[r2SCAN] Mg2NbIr5B2 (space group P4/mbm, #127): reflectance at 450 nm = 48 %, reflectance at 550 nm = 48 %, reflectance at 633 nm = 50 %, reflectance at 650 nm = 50 %
[r2SCAN] MnNi4Pd (space group F-43m, #216): electronic DOS at the Fermi energy = 0.91 per eV per atom
[r2SCAN] CaPtF5 (space group C2/c, #15): average net Bader charge per Ca atom = 1.72 e, average net Bader charge per Pt atom = 1.68 e, average net Bader charge per F atom = -0.68 e
[r2SCAN+rVV10] PtTe (space group P4_2/mmc, #131): bulk modulus B_0 = 99 GPa
[r2SCAN+U] Fe2WO6 (space group Pbcn, #60): stiffness coefficient c11 = 289 GPa, stiffness coefficient c12 = 157 GPa, stiffness coefficient c13 = 155 GPa, stiffness coefficient c22 = 315 GPa, stiffness coefficient c23 = 142 GPa, stiffness coefficient c33 = 348 GPa
[r2SCAN] Sc4AuInC2 (space group P-6m2): ratio of absorption cross-section to particle volume for a small sphere suspended in water at wavelengths of 400 to 700 nm = 17 μm²/μm³, ratio of absorption cross-section to particle volume for a small sphere suspended in water at wavelengths of 700 to 1350 nm = 7.4 μm²/μm³
[r2SCAN] Ni12GaSb3 (space group P4/mmm, #123): formation energy per atom = -0.1 eV/atom
[r2SCAN] Y3Mg3PtCuAu (space group P-6, #174): atomic volume = 22 Å³ per atom
[r2SCAN] Na2Au2Zn (space group Immm, #71): L* = 83, a* coordinate in CIELAB color space = 5, b* value = 2, chroma C* = 5
[r2SCAN] Pt2Cu3Au2 (space group C2/m): mean Pt Bader volume = 17.1 Å³, mean Cu Bader volume = 11.1 Å³, mean Au Bader volume = 16.8 Å³
[HSE06] Sr2Bi2O5 (space group Pnma, #62): theoretical band gap = 3.2 eV
[r2SCAN+U] Np2PuF11 (space group Ibam, #72): total magnetic moment per atom = 0.8 μB/atom
[r2SCAN+rVV10] TlNdTe2 (space group R-3m, #166): V_zz(Tl) = -2.22 ×10²¹ V/m², quadrupole asymmetry parameter for thallium = 0.00, V_zz(Te) = 3.01 ×10²¹ V/m², quadrupole asymmetry parameter for tellurium = 0.00
[r2SCAN] Sr6Au3P (space group P21/c): V_zz(P) = -0.72 ×10²¹ V/m², quadrupole asymmetry parameter for phosphorus = 0.70
[r2SCAN+U shifted to the HSE06 gap] PbNi3(P2O7)2 (space group P21/c): refractive index in the long-wavelength limit = 1.77, clamped-ion dielectric permittivity ε(∞) = 3.15, 589 nm refractive index = 1.79, long-wavelength refractive-index anisotropy = 0.020, birefringence at 589 nm = 0.021, Abbe's number = 53
[r2SCAN+rVV10] Cs3Tb2TmS6 (space group C2/m, #12) (remark: 4f levels left out): theoretical E_g^dir = 2.72 eV
[r2SCAN] FeCo2Al4 (space group I4/mmm): μ_0M_s = 0.028 T, Fermi-level spin polarization = -48 %
[r2SCAN+U] Mg2ScMoO6 (space group P1, #1): average on-site plus induced spin moment μ_s per Mo = 1 Bohr magnetons
[r2SCAN] Lu5As2O10Cl (space group C2/m, #12): magnitude of C_Q(Cl) = 8.81 MHz, highest zero-field quadrupole resonance frequency of the Cl nuclei = 4.53 MHz
[r2SCAN] Ag4Ga2Al (space group P-1, #2): Ag 4d contribution to N(E_F) in states per eV per Ag atom = 0.050, Ga 4s contribution to N(E_F) in states per eV per Ga atom = 0.10, Ga 4p contribution to N(E_F) in states per eV per Ga atom = 0.31, Al 3p contribution to N(E_F) in states per eV per Al atom = 0.31
[r2SCAN] YScPt2 (space group P4/mmm, #123): minimum scandium–platinum bond distance d_min = 2.84 Å, minimum yttrium–platinum bond distance d_min = 3.03 Å
[r2SCAN] Sc3FeAl3Sn2 (space group P-62m): modulus of rigidity (G) = 60.5 GPa, Young modulus = 147 GPa, Poisson ratio = 0.21, mass density = 4.88 g cm⁻³, bulk modulus = 84.7 GPa, universal elastic anisotropy (A_U) = 0.21
[r2SCAN+U] Na2MoReO6 (space group P2_1/c, #14): magnitude of C_Q(Mo) = 0.315 MHz, highest zero-field quadrupole resonance frequency of the Mo nuclei = 0.091 MHz, V_zz(Re) = -1.36 ×10²¹ V/m², quadrupole asymmetry parameter for rhenium = 0.58, magnitude of C_Q(Re) = 63.6 MHz, highest zero-field quadrupole resonance frequency of the Re nuclei = 18.1 MHz
[r2SCAN] LaNiRhGaP (space group P4/nmm, #129): magnitude of C_Q(Ga) = 8.78 MHz, highest zero-field quadrupole resonance frequency of the Ga nuclei = 4.39 MHz, V_zz(P) = 1.28 ×10²¹ V/m², quadrupole asymmetry parameter for phosphorus = 0.00
[r2SCAN+U] CoO2H (space group R-3m): magnitude of C_Q(O) = 0.687 MHz, highest zero-field quadrupole resonance frequency of the O nuclei = 0.206 MHz, V_zz(H) = 0.42 ×10²¹ V/m², quadrupole asymmetry parameter for hydrogen = 0.00, magnitude of C_Q(H) = 0.029 MHz, highest zero-field quadrupole resonance frequency of the H nuclei = 0.022 MHz
[r2SCAN+U] Rb2VF6 (space group Immm, #71): electron effective mass m* = 35.00 m0
[r2SCAN+rVV10] Cs2SnIBr5 (space group I4mm, #107): V_zz(Cs) = -0.99 ×10²¹ V/m², quadrupole asymmetry parameter for cesium = 0.06, magnitude of C_Q(Cs) = 0.082 MHz, highest zero-field quadrupole resonance frequency of the Cs nuclei = 0.018 MHz, V_zz(Sn) = -1.40 ×10²¹ V/m², quadrupole asymmetry parameter for tin = 0.00
[r2SCAN] Ca3AlN3 (space group Cmcm, #63): energy offset between the first and second valence bands = 0.20 eV
[r2SCAN+rVV10] Mg3GaBi2 (space group C2/m, #12): unscreened intraband plasma energy = 4.08 eV, smallest principal Drude plasma energy ħω_p = 3.15 eV, lowest bulk plasmon energy = 13.61 eV, solar absorptivity of the opaque material = 40 %, daylight transmittance of a 10 nm film = 12 %, hyperbolic window width = 0.00 eV
[r2SCAN+rVV10] Sr6BiSb2I3 (space group C2/m, #12): antimony 5p occupation number per atom = 5.0, barycentre of the filled part of the Sb 5p band referenced to the valence band edge E_v = -0.82 eV, iodine 5p occupation number per atom = 5.7, barycentre of the filled part of the I 5p band referenced to the valence band edge E_v = -4.08 eV
[r2SCAN+rVV10] K2TlGaBr4 (space group P2/m, #10): atomic volume = 34 Å³ per atom
[HSE06] Li2Ba2NpS5 (space group C2/m, #12): theoretical E_g^dir = 2.73 eV